{"compound": "benzotriazole adsorbed on bare Ru(0001)", "system": "molecularly adsorbed at 0.99 per nm²", "method": "rev-vdW-DF2", "shortest bond from adsorbate N to surface Ru [Å]": 2.11}